We ran GW (G₀W₀@PBE) on orthorhombic O₄SnTi in Pnc2 and found that its calculated smallest direct gap is 4.223 eV. When tetragonal Fe₂MgO₆Sr₃ in P4/mmm is calculated with r²SCAN+rVV10, the magnetic moment is 0.62 μB/atom. We ran PET-OMAD-S+D3(BJ) (machine-learned potential) on MgCd2ZnTe4 in I-4 and found that its elastic constant C44 is 19.89 GPa, its Poisson's ratio (Hill average) is 0.355, its longitudinal speed of sound in a polycrystal is 3.424 km/s, its transverse speed of sound in a polycrystal is 1.621 km/s and its elastic Debye temperature is 172.6 K. In the lab, Cu3Pt (Pm-3m) shows a band gap of 0 eV (ordered L1_2, metallic, no gap). We ran GGA-PBE on L12 Cu₃Pt and found that its calculated band gap is 0.00 eV. We ran GGA-PBE on trigonal Cd₂MgO₆Zn₃ in P3m1 (+2% (0001) biaxial strain, out-of-plane dimension fixed) and found that its electron effective mass is 0.13 m_e. When VTaSe4 in P-6m2 is calculated with r2SCAN meta-GGA, the density of states within about 0.2 eV of the Fermi level is 0.423 states/eV per atom, the spin polarisation near the Fermi level is 7.80 % and the largest spin moment on one atom is 1.138 μB. We ran GGA-PBEsol on trigonal S₄Se₂Sn₂Ti in P-3m1 and found that its calculated smallest direct gap is 0.245 eV. When cubic CInY₃ in Pm-3m (+1.2% (110) biaxial strain) is calculated with r2SCAN meta-GGA (remark: without LO-TO splitting), the highest zone-center phonon is 347 cm-1.